Calculations on Au7 Cs9 Sn2 (space group P-42m) with r²SCAN yield a net spin moment of 0.00 Bohr magnetons per atom.
With r²SCAN, we obtain for Al1 Cs1 F6 Mg1(011) (space group Imma) a surface energy of 0.77 J m-2.
With r²SCAN, we obtain for dibarium nitride (space group R-3m) a net spin moment of 0.00 Bohr magnetons per atom.
Calculations on Co6 Sb5 Sc2 Sn2 V5 (space group I-4m2) with r²SCAN (remark: the magnetic order is undecided) yield a net spin moment of 0.09 Bohr magnetons per atom.
Calculations on Hf1 P1 S6 Sb1 (space group P2_1) with r2SCAN+rVV10 yield a computed energy gap of 0.74 eV.
With r2SCAN+rVV10, we obtain for Au1 P5 Sb4 (space group P1) a formation energy per atom of 0.02 eV atom⁻¹.
With r2SCAN+rVV10, we obtain for tainiolite-1M (K0.5Li0.5MgSi2O5F) a formation energy per atom of -3.16 eV atom⁻¹.
With r²SCAN, we obtain for Fe3Ni (space group P63/mmc) a mean atomic volume of 11.8 Å3/atom.
With HSE, we obtain for Au1 Ca1 Co2 Cu2 Ge2 O12 (space group Pnnn) a computed energy gap of 1.50 eV.
With r²SCAN, we obtain for Ga2 Mo1 Si1 (space group P4/nmm) a formation energy per atom of -0.14 eV atom⁻¹.
With r2SCAN+rVV10, we obtain for titanium(IV) carbonate (space group P6_3/mmc) a net spin moment of 0.00 Bohr magnetons per atom.
Calculations on ScFeSi (space group P-62m) with r²SCAN yield a formation energy per atom of -0.59 eV atom⁻¹.
With G0W0 with the Bethe-Salpeter equation (from r2SCAN), we obtain for SrSiF6 (space group R-3m) a computed optical gap E_opt from G_0W_0 plus the Bethe-Salpeter equation of 11.42 eV, a G0W0-BSE energy of the first direct exciton of 11.42 eV and a computed exciton binding energy E_b accounted for in the optical band gap of 1.42 eV.
With r²SCAN, we obtain for AgNbF6 (space group Fm-3m) a density of 3.19 g/cm3, a signed distance to the hull of all other phases (positive above) of 16 meV per atom and a cohesive energy of 4.67 eV atom⁻¹.
With r2SCAN+rVV10, we obtain for Hf1 O6 Sn2 (space group P2_1/c) a density of 7.95 g/cm3, a signed distance to the hull of all other phases (positive above) of 25 meV per atom and a cohesive energy of 5.98 eV atom⁻¹.
With r²SCAN, we obtain for Cu2 Ga2 O5 (space group P-1) a mean atomic volume of 10.5 Å3/atom.
Calculations on Cu5 Zr3 (space group P2_1) with r²SCAN (remark: the magnetic order is undecided) yield a largest local moment of 0.13 μ_B, a magnetization of 0.03 T and an absolute DOS spin polarization at E_F of 3 %.
With r2SCAN+rVV10, we obtain for N4 O1 Sr8 (space group F-43m) a net spin moment of 0.00 Bohr magnetons per atom.
Calculations on Ga1 Mn2 Po1 (space group I4/mmm) with r²SCAN yield a formation energy per atom of -0.20 eV atom⁻¹.
Calculations on Cu3As2 (space group P2/m) with r2SCAN+rVV10 yield a net spin moment of 0.00 Bohr magnetons per atom.
With r²SCAN, we obtain for Be1 Ni3 O4(10-14) (space group R3m) (remark: may be polar) a surface energy of 1.28 J m-2.
With r²SCAN, we obtain for NaPdZn (space group P4/nmm) a density of 5.04 g/cm3, a signed distance to the hull of all other phases (positive above) of 29 meV per atom, a cohesive energy of 2.58 eV atom⁻¹ and a D(E_F) of 0.29 per eV per atom.
With r2SCAN+U+rVV10, we obtain for O7 Ti1 W2 (space group Imm2) a density of 6.86 g/cm3, a signed distance to the hull of all other phases (positive above) of 69 meV per atom and a D(E_F) of 0.12 per eV per atom.
Calculations on C2 Ti1 U2 (space group I4/mmm) with r²SCAN yield a density of 10.95 g/cm3, a signed distance to the hull of all other phases (positive above) of 355 meV per atom, a cohesive energy of 6.36 eV atom⁻¹ and a D(E_F) of 0.92 per eV per atom.